DFT results

formula & system & method & remark & activation energy E$_a$, referenced to the adsorbed state [eV] & E$_{TS}$ relative to the separated reactants [eV] & E$_{TS}$ − E$_{products}$(ads) [eV] & E$_a$,overall (largest rise from any state to a later one, incl. desorption) [eV] \\
\hline
α-cristobalite SiO2(101) with 4.9 F per nm² & ligand transfer F* + ZrCl4 → Cl* + ZrFCl3, which hands Cl to a top Si atom (originally bonded to 3 O and 1 F), 1.63 nm² cell & ωB97M-V//r2SCAN+rVV10 & r2SCAN+rVV10 missed its lab check on barriers; a higher saddle may lie on the way & 0.96 & 0.47 & 0.70 & 0.96 \\